Simulation summary

Ir(C2H4)Cp adsorbed on Al/Ir-terminated IrAl(110) | rev-vdW-DF2 | smallest bond length between Ir of the adsorbate and Al of the surface 2.41 Å | shortest Ir_ads–Ir_surf distance 2.77 Å | smallest bond length between C of the adsorbate and Ir of the surface 2.22 Å | smallest bond length between C of the adsorbate and Al of the surface 2.41 Å | max. Ir-C bond length (adsorbate) 2.20 Å | r_max(C–C), adsorbate-internal bonds 1.52 Å
IrF6 on Al-precovered Ir(111) (11.6 Al/nm²), 1.03 nm² cell | rev-vdW-DF2 (remark: the surface itself rearranges; an adsorbed state may be short-lived; it may split as it lands; the search may have missed a lower arrangement of the layer) | smallest bond length between Ir of the adsorbate and Al of the surface 2.84 Å | smallest bond length between F of the adsorbate and Al of the surface 1.73 Å | max. Ir-F bond length (adsorbate) 2.22 Å